Simulation summary

TaCuAu4 in P4/mmm
functional: r2SCAN
average volume per atom: 16.5 Å³ per atom

ScInSn2 in P4/mmm
functional: r2SCAN
smallest tin–tin separation d_min: 2.91 Å
first-neighbor distance r(Sc–In): 3.07 Å